Y4AuGaO [Cmcm] by r2SCAN → formation enthalpy -1.39 eV/atom